crystal	space group	system	theory	result
trigonal Zr3YC2S2	No. 156	-	GGA-PBEsol	D(E) averaged from about 0.4 eV below to about 0.4 eV above E_F 0.303 states/eV per atom
rhombohedral vanadium cobalt silicide (VCo2Si3)	No. 160	-	r2SCAN+rVV10	D(E) averaged from about 0.4 eV below to about 0.4 eV above E_F 0.446 states/eV per atom
hexagonal scandium oxide (Sc3O)	No. 193	neutral Sc_i center, supercell of 24 atoms	GGA-PBEsol	D(E) averaged from about 0.4 eV below to about 0.4 eV above E_F 0.969 states/eV per atom
tetragonal Ti-Mo-Ru-Co compound Ti3MoRuCo	No. 99	Nb_Mo center, 1/4 substitution	GGA-PBEsol	D(E) averaged from about 0.4 eV below to about 0.4 eV above E_F 0.812 states/eV per atom
tetragonal indium bismuth telluride (In4BiTe3)	No. 139	P_Te center (site 1 of 2), 1/12 substitution	r2SCAN+SOC	D(E) averaged from about 0.4 eV below to about 0.4 eV above E_F 0.340 states/eV per atom
Sn2GeSi2	P-1	Pb substituting for Sn (next to 1 Ge, 2 Si and 1 Sn), 1 in 12	GGA-PBEsol	D(E) averaged from about 0.4 eV below to about 0.4 eV above E_F 0.109 states/eV per atom
tetragonal Mn-Al compound MnAl	No. 123	Ga_Al center, with 10% gallium	r²SCAN	D(E) averaged from about 0.4 eV below to about 0.4 eV above E_F 0.480 states/eV per atom; spin polarisation of the electronic states near the Fermi level -41.61 %; total magnetic moment per cell 25.39 Bohr magnetons; largest on-site spin moment 2.602 Bohr magnetons
tetragonal rhenium chromium iron silicide (Re8CrFeSi6)	No. 121	-	DFT-LDA	D(E) averaged from about 0.4 eV below to about 0.4 eV above E_F 0.773 states/eV per atom; spin polarisation of the electronic states near the Fermi level 4.41 %; largest on-site spin moment 1.172 Bohr magnetons
cubic inverse perovskite SnBa3N	-	Ga_Sn center, 1/8 substitution	v2-sregTM	D(E) averaged from about 0.4 eV below to about 0.4 eV above E_F 1.184 states/eV per atom
tetragonal La-Sc-Zn compound La3ScZn4	No. 123	Zr_Sc center, 1/4 substitution	r2SCAN+SOC	D(E) averaged from about 0.4 eV below to about 0.4 eV above E_F 0.921 states/eV per atom
Zr2MnZn	P4/mmm	-	HSE	D(E) averaged from about 0.4 eV below to about 0.4 eV above E_F 0.566 states/eV per atom
tetragonal nickel boride (Ni2B)	No. 140	In_B center, 1/8 substitution	r2SCAN-L	D(E) averaged from about 0.4 eV below to about 0.4 eV above E_F 0.725 states/eV per atom